W at the Rh(111)/β-Si3N4(0001) coincidence interface, most open Rh site substituted (one solute per 1.56 nm²), 25:3 commensurate cells, misorientation 30°, Si3N4 strains 2% and 2%; r²SCAN (remark: not checked against measurements; an idealized interface, with no sites tried inside the Si3N4); segregation energy from a substitutional site in bulk Rh (negative if bound): 0.61 eV
Cu solute atom at the [001] symmetric tilt Σ5 (210) grain boundary in face-centred cubic Rh, one solute per 0.81 nm² of boundary area; r²SCAN (remark: this method missed its lab check); segregation energy from a substitutional site in bulk Rh (negative if bound) (most stable site): -0.21 eV
Cl at the coincidence interface of Rh(111) with two sheets of graphene, one solute atom per 0.81 nm², matched at 13:16 surface cells, rotated by 13.9°, graphene strained by -1.6% and -1.6%; rev-vdW-DF2 (remark: not checked against measurements; an idealized interface, with no sites tried inside the graphene); segregation energy from a substitutional site in bulk Rh (negative if bound) (most stable site): -2.75 eV
sulfur at the coincidence-lattice interface between the (111) face of Rh and the (001) face of TiN, 1.00 nm² of interface per solute atom, surface cell ratio 16:11, relative rotation 4.3°, residual TiN strain 2.4% / -0.8%; r²SCAN (remark: not checked against measurements; an idealized interface, with no sites tried inside the TiN); segregation energy from a substitutional site in bulk Rh (negative if bound) (most stable site): -1.19 eV
Si at the coincidence interface of Rh(111) with bcc Ta(110), substituting on the most compressed Rh site, one solute atom per 0.75 nm², matched at 6:5 surface cells, rotated by 19.5°, Ta strained by -0.4% and -2.4%; r²SCAN (remark: not checked against measurements; an idealized interface, with no sites tried inside the Ta); segregation energy from a substitutional site in bulk Rh (negative if bound): 0.06 eV
Cu segregant at the Ta-terminated Rh(111)/WC-type TaN(0001) coincidence interface, 1.00 nm² of interface per solute atom, surface cell ratio 16:13, relative rotation 13.9°, residual TaN strain 1.5% / 1.5%; RPBE (remark: not checked against measurements; an idealized interface, with no sites tried inside the TaN); segregation energy from a substitutional site in bulk Rh (negative if bound) (most stable site): -0.17 eV
Ta at the Rh/SiO2 coincidence phase boundary, (111) plane of Rh against the O-terminated (0001) plane of α-quartz SiO2, most open Rh site substituted (one solute per 0.81 nm²), 13:4 commensurate cells, misorientation 13.9°, SiO2 strains -1.5% and -1.5%; r²SCAN (remark: not checked against measurements; an idealized interface, with no sites tried inside the SiO2); segregation energy from a substitutional site in bulk Rh (negative if bound): -0.40 eV
Mg at the Rh/α-Al2O3 coincidence phase boundary, (111) plane of Rh against the Al-terminated (0001) plane of α-Al2O3, 0.75 nm² of interface per solute atom, surface cell ratio 3:1, relative rotation 30°, residual Al2O3 strain -2.2% / -2.2%; GGA-PBEsol (remark: not checked against measurements; an idealized interface, with no sites tried inside the Al2O3; the cell's two interfaces act on each other across the thin layer; a lower structure may exist; a lower, rearranged form isn't counted); segregation energy from a substitutional site in bulk Rh (negative if bound) (most stable site): -0.52 eV
P at the coincidence interface of Rh(111) with Si-terminated 3C-SiC(111), most stable interstitial site, one solute atom per 0.75 nm², matched at 4:3 surface cells, rotated by 30°, SiC strained by 0.7% and 0.7%; r²SCAN (remark: not checked against measurements; an idealized interface, with no sites tried inside the SiC); segregation energy from a substitutional site in bulk Rh (negative if bound): 0.17 eV
S at the coincidence interface of Rh(111) with N-terminated wurtzite AlN(000-1), substituting for Rh 2.5 Å from the interface plane, one solute atom per 0.75 nm², matched at 4:3 surface cells, rotated by 30°, AlN strained by -0.1% and -0.1%; r²SCAN (remark: not checked against measurements; an idealized interface, with no sites tried inside the AlN); segregation energy from a substitutional site in bulk Rh (negative if bound): -0.42 eV